DFT results

(1-ethyl-1,4-cyclohexadiene)(ethylbenzene)ruthenium adsorbed on a-Al₂O₃ slab with 7.2 surface OH per nm² (1.11 nm² cell, gas at 10 Pa) was studied in transition-state theory on HSE06-D3(BJ)//r2SCAN+rVV10 (remark: not checked against measurements; one patch of a glass that a learned potential made; the slab has a lower form), where its log10 of the equilibrium fractional coverage by the intact molecule, ignoring reactions (250 °C) equals -2.5.
Within LAK on r2SCAN geometries, crystalline GaAs (F-43m) containing 6.25 Cd_Ga impurities per hundred Ga sites (1.4×10²¹ cm⁻³) (periodic array of neutral dopants, at the undoped r2SCAN lattice, no spin-orbit coupling) (remark: not checked against measurements) is found to have a Fermi level below the valence band edge (undoped host with as many holes in rigid bands) of 0.342 eV and a density of states at the Fermi level (undoped host with as many holes in rigid bands) of 6.5e+21 per eV per cm³.
The reaction O-AlMe2* + H2O → O-AlMe(OH)* + CH4 (co-reactant's ligand exchange; following O-H* + AlMe3 → O-AlMe2* + CH4; the grafted Al is bonded to one O and one OH of the surface) on amorphous InGaZnO₄ with an areal OH density of 6.9 groups/nm² (1.16 nm² cell) was studied in ωB97M-V//r2SCAN+rVV10 (remark: not checked against measurements; one patch of a glass that a learned potential made; other bonds change too), where its reaction energy (from the separated reactants to the separated products) equals -0.73 eV, its reaction energy (from the separated reactants to the adsorbed products, before desorption) equals -0.90 eV and its desorption energy of the gaseous product equals 0.17 eV.
SiClCH₃(ads) → CH₃(ads) + SiCl(ads) on Si-terminated t-MoSi₂(112) was studied in RPBE//rev-vdW-DF2 (remark: not checked against measurements; the surface itself rearranges), where its reaction energy (each species adsorbed separately) equals -0.21 eV.
gaseous Rh(C4H6)⁺ (singlet, cation of: (butadiene)rhodium) was studied in ωB97X-D3(BJ), where its shortest Rh-C distance (center to ligand) equals 2.064 Å and its longest Rh-C distance (center to ligand) equals 2.086 Å.
Within r2SCAN+rVV10, adsorbed HfCl₄ on Ge(110):H with every surface Ge site bearing one H (coverage 0.74 per nm², intact) (remark: not checked against measurements) is found to have an adsorption energy (negative if bound) of -0.39 eV.
the reaction PF2* → PF* + F* on Co/Si-terminated CoSi(100) was studied in RPBE//rev-vdW-DF2 (remark: not checked against measurements), where its reaction energy (each species adsorbed separately) equals -0.38 eV.
An In atom (bonded to 6 O; to 5 O without the defect; 3.86 Å from the defect) at interstitial H (charge +1; as a hydroxyl; nearest metals Zn at 2.3 Å, Zn at 2.3 Å, Zn at 2.5 Å, In at 2.6 Å and In at 2.7 Å) in amorphous InGaZnO_x (In/Ga/Zn molar ratio 3/1/2) was studied in DFT (r2SCAN) (remark: not checked against measurements; a learned potential made the glass; without the cell's charged background, about 0.2 eV higher per unit of positive charge; with the core hole its sign may differ), where its initial-state In 1s binding-energy shift (relative to its element's mean in the defect-free film) equals -0.04 eV and its initial-state In 1s binding-energy shift (relative to the same atom without the defect) equals -0.14 eV.
Within CCSD(T)//ωB97X-D3(BJ), the gas-phase dissociation Si(tBu)F2 → SiF2 + tBu (remark: not checked against measurements) is found to have a bond dissociation energy at 0 K of 1.42 eV.
Within PBEsol at r2SCAN's lattice, O in an interstitial position next to O in an interstitial position in c-silicon (charge 0, Cs symmetry, local vibrational mode: the highest of 4, an asymmetric Si-O-Si stretch) is found to have a harmonic wavenumber (64-site cell, one k-point) of 983 cm-1.
the vapor-phase reaction of SiH₃N(CH₃)₂ with Al(C₂H₅)₃ to form SiH₂(CH₂CH₃)(N(CH₃)₂) and AlH(C₂H₅)₂ was studied in PBE0-D3(BJ)//ωB97X-D3(BJ) (remark: not checked against measurements), where its activation enthalpy at 298 K (from separated reactants, singlet path) equals 28.0 kJ/mol.
Co2B [I4/mcm] was studied in RPBE//rev-vdW-DF2 (remark: not checked against measurements), where its harmonic enthalpy of formation at 298 K equals -0.234 eV/atom.
the gas-phase reaction Ca(dmap)2 → Ca(dmap) + dmap (dmap: 1-dimethylamino-2-propoxo) was studied in ωB97M-V//PBE0-D3(BJ) (remark: not checked against measurements), where its bond dissociation enthalpy at 298 K equals 466.9 kJ/mol, its Gibbs energy of reaction at 298 K and 1 bar equals 409 kJ/mol, its Gibbs energy of reaction at 500 K and 1 bar equals 366 kJ/mol and its Gibbs energy of reaction at 700 K and 1 bar equals 323 kJ/mol.
Within rev-vdW-DF2, SiH₂OC(CH₃)(CHC(CH₃)(O))* → SiHOC(CH₃)(CHC(CH₃)(O))* + H* on the Si-terminated IrSi(011) surface (b < a < c) is found to have a Si-H distance in the transition state (breaking bond) of 2.50 Å, a magnitude of the transition state's imaginary frequency (rigid slab) of 336 cm-1, a net Bader charge on the adsorbate in the transition state of -0.61 e and a zero-point correction to the forward barrier of -0.05 eV.
A surface N atom (bonded to 5 Ti, and to Ta of the adsorbate; 0.1 Å above the adsorbate-free surface's top heavy atom) beside intact adsorbed TaCl5 on clean TiN(100) (coverage 0.86 per nm²) was studied in RPBE ΔSCF on r2SCAN+rVV10 geometries (remark: its lab check passed, but had no case like this), where its core-level N 1s binding energy (from the Fermi level, calibrated to one measured line) equals 397.79 eV and its core-level N 1s binding-energy shift (relative to the substrate's own line) equals 0.58 eV.
single In atom on suspended single-layer GaS with one V_S in the top face (where it lands from above) was studied in r2SCAN+rVV10, where its Bader charge of In equals 0.46 e, its Hirshfeld moment of In equals 0.17 μB, its net spin moment equals 1 μB and its shortest In-Ga distance equals 3.02 Å.